In experiments on unstrained BN (cubic, F-43m), the band gap is 6.4 eV.
Task: estimate the GFN1-xTB (tight binding) result for BN (F-43m) (-0.5% (111) biaxial strain).
Answer: calculated E_gap 9.82 eV

Q: What does optB88-vdW give for PbZn4S4Te (R3m)?
A: The calculated E_gap is 0.00 eV.

Task: estimate the r²SCAN+D3(BJ) result for In4Se3S (R3m) (under an applied pressure of 1.5 GPa).
Answer: calculated E_gap 0.92 eV

Q: What does PBEsol give for the barium oxide BaO2 (C2/m) (lattice parameters set to SrO2 values)?
A: The calculated E_gap is 1.78 eV.